DFT results

crystal, symmetry, theory, net magnetic moment [μB per atom]
CaZnO2, Pmc21, DFT-HSE06, 0.00
Ac3SnSe2, C2/c, r2SCAN+rVV10, 0.00
ZnGa3ON3, Pmn21, DFT-r2SCAN, 0.00
YInTe2, R-3m, r2SCAN+rVV10, 0.00
Hf2Sn, P63/mmc, DFT-r2SCAN, 0.00
Sc2GeN, P63/mmc, DFT-r2SCAN, 0.00
rhombohedral Sb2Te3, R-3m, rev-vdW-DF2, 0.00
BaMg2Sb2O8, R-3, DFT-r2SCAN, 0.00
GeAs2Te4, R-3m, r2SCAN+D4, 0.00
Rb2C2O4, Pbam, DFT-r2SCAN, 0.00
Hf2NbIn, P4/mmm, DFT-r2SCAN, 0.00
LuZn3N3, P63/mmc, DFT-HSE06, 0.00
Li3Sb2(BO3)3, P21/c, r2SCANh, 0.00
Sr2Ga3Sn, P3m1, DFT-r2SCAN, 0.00
Mg3Ag7Ga2, I4/mmm, DFT-r2SCAN, 0.00
Sc3CdN, Pm-3m, DFT-r2SCAN, 0.00